First-principles data

[r2SCAN meta-GGA] TaGaAl2 [I4/mmm]: Ta 5d projected DOS at the Fermi level (states/eV per Ta atom) = 0.38, Ga 4s projected DOS at the Fermi level (states/eV per Ga atom) = 0.001, Ga 4p projected DOS at the Fermi level (states/eV per Ga atom) = 0.058, Al 3p projected DOS at the Fermi level (states/eV per Al atom) = 0.018
[HSE06 hybrid DFT] LiNiU2S5 [Cmc21]: calculated minimum vertical gap between the valence and conduction bands = 0.53 eV
[r2SCAN meta-GGA] RaAu2F8 [I-4]: mean atoms-in-molecules (AIM) basin volume for Ra = 27.1 Å³, mean atoms-in-molecules (AIM) basin volume for Au = 19.0 Å³, mean atoms-in-molecules (AIM) basin volume for F = 14.9 Å³
[r2SCAN meta-GGA] YCuAuGa2 [P4/nmm]: color coordinate L* = 80, CIE 1976 a* coordinate = 6, CIELAB yellow-blue coordinate b* = 8, C* = 10
[r2SCAN meta-GGA] CaFe4As3 [Pnma]: E_f = -0.39 eV per atom
[r²SCAN+SOC] C9H21AuBr5P [Cc]: energy separation of the spin-split valence bands = 6 meV, valence-band linear Rashba/Dresselhaus spin-splitting coefficient = 0.08 eV Å, conduction-band spin splitting = 1 meV
[r²SCAN+SOC] RbKNaAs [P-3m1]: energy separation of the spin-split valence bands = 0.00 meV, valence-band linear Rashba/Dresselhaus spin-splitting coefficient = 0.00 eV Å, conduction-band spin splitting = 0.00 meV, conduction-band spin-splitting coefficient α = 0.00 eV Å
[r²SCAN+SOC] C7H5N3O [P21/c]: energy separation of the spin-split valence bands = 0.00 meV, valence-band linear Rashba/Dresselhaus spin-splitting coefficient = 0.00 eV Å, conduction-band spin splitting = 0.00 meV, conduction-band spin-splitting coefficient α = 0.00 eV Å
[r²SCAN+rVV10] BaSrNI [R-3m]: basal-plane hole effective mass = 4.0 m0
[r²SCAN+rVV10] SrLaTe2 [P-3m1]: atomic volume = 35.2 Å³/atom
[r2SCAN meta-GGA] Ti7WN8 [Fm-3m]: Bader partial charge averaged over Ti sites = 1.83 e, Bader partial charge averaged over W sites = 1.77 e, Bader partial charge averaged over N sites = -1.82 e
[r²SCAN+U] Li2Ag3PuO6 [C2/m]: Pu local moment = 1.33 μ_B